1. V2RhPd [P4/mmm]: r²SCAN R at λ = 450 nm 61 %, R at λ = 550 nm 61 %, R at λ = 633 nm 66 %, R at λ = 650 nm 66 %
2. Ti2IrPd [P4/mmm]: r²SCAN R at λ = 450 nm 49 %, R at λ = 550 nm 52 %, R at λ = 633 nm 59 %, R at λ = 650 nm 59 %
3. PrAu2In4 [Pnma]: r²SCAN R at λ = 450 nm 66 %, R at λ = 550 nm 63 %, R at λ = 633 nm 62 %, R at λ = 650 nm 62 %
4. Pd8SiAs2 [C2/m]: r²SCAN R at λ = 450 nm 49 %, R at λ = 550 nm 55 %, R at λ = 633 nm 58 %, R at λ = 650 nm 58 %
5. Mg2Ni2Ga [Immm]: r²SCAN R at λ = 450 nm 50 %, R at λ = 550 nm 57 %, R at λ = 633 nm 56 %, R at λ = 650 nm 56 %
6. La2Pd4ZnAs3 [P-4m2]: r²SCAN R at λ = 450 nm 41 %, R at λ = 550 nm 40 %, R at λ = 633 nm 47 %, R at λ = 650 nm 47 %
7. YMgPtAg [F-43m]: r²SCAN R at λ = 450 nm 32 %, R at λ = 550 nm 55 %, R at λ = 633 nm 68 %, R at λ = 650 nm 70 %
8. ScMgRhAu [F-43m]: r²SCAN R at λ = 450 nm 41 %, R at λ = 550 nm 41 %, R at λ = 633 nm 58 %, R at λ = 650 nm 62 %
9. Ru2ZrGa [P4/mmm]: r²SCAN R at λ = 450 nm 53 %, R at λ = 550 nm 50 %, R at λ = 633 nm 49 %, R at λ = 650 nm 49 %
10. Ba4SnTeI2 [P2/m]: r²SCAN+rVV10 R at λ = 450 nm 21 %, R at λ = 550 nm 22 %, R at λ = 633 nm 23 %, R at λ = 650 nm 22 %
11. CaRuP [P4/nmm]: r²SCAN R at λ = 450 nm 38 %, R at λ = 550 nm 44 %, R at λ = 633 nm 44 %, R at λ = 650 nm 44 %
12. YbNiB4 [Pbam]: r²SCAN R at λ = 450 nm 39 %, R at λ = 550 nm 40 %, R at λ = 633 nm 47 %, R at λ = 650 nm 48 %
13. Sc4SnC2S [P-6m2]: r²SCAN R at λ = 450 nm 38 %, R at λ = 550 nm 46 %, R at λ = 633 nm 47 %, R at λ = 650 nm 46 %
14. Rh4CuZn5 [P4/mmm]: r²SCAN R at λ = 450 nm 56 %, R at λ = 550 nm 54 %, R at λ = 633 nm 55 %, R at λ = 650 nm 55 %
15. Ca2AuSn3 [Fmmm]: r²SCAN R at λ = 450 nm 46 %, R at λ = 550 nm 52 %, R at λ = 633 nm 51 %, R at λ = 650 nm 50 %
16. Th2RhB10 [Pbam]: r²SCAN R at λ = 450 nm 35 %, R at λ = 550 nm 34 %, R at λ = 633 nm 43 %, R at λ = 650 nm 44 %
17. AgPtSe4 [Imma]: r²SCAN+rVV10 R at λ = 450 nm 40 %, R at λ = 550 nm 46 %, R at λ = 633 nm 44 %, R at λ = 650 nm 43 %
18. SrEu2SbBr3 [P4/mmm]: r²SCAN+rVV10 R at λ = 450 nm 18 %, R at λ = 550 nm 20 %, R at λ = 633 nm 20 %, R at λ = 650 nm 20 %
19. Ca2Ni4Sb3As [P-4m2]: r²SCAN R at λ = 450 nm 34 %, R at λ = 550 nm 40 %, R at λ = 633 nm 49 %, R at λ = 650 nm 52 %
20. AuZn3Ga [P21]: r²SCAN R at λ = 450 nm 77 %, R at λ = 550 nm 75 %, R at λ = 633 nm 74 %, R at λ = 650 nm 74 %
21. ScPdAgAl [F-43m]: r²SCAN R at λ = 450 nm 34 %, R at λ = 550 nm 41 %, R at λ = 633 nm 62 %, R at λ = 650 nm 65 %
22. Mg2Ni3Ir [P63/mmc]: r²SCAN R at λ = 450 nm 56 %, R at λ = 550 nm 59 %, R at λ = 633 nm 62 %, R at λ = 650 nm 62 %
23. Hf2TiRu3 [P4/mmm]: r²SCAN R at λ = 450 nm 52 %, R at λ = 550 nm 55 %, R at λ = 633 nm 55 %, R at λ = 650 nm 54 %
24. ScRhIrIn [F-43m]: r²SCAN R at λ = 450 nm 39 %, R at λ = 550 nm 49 %, R at λ = 633 nm 51 %, R at λ = 650 nm 54 %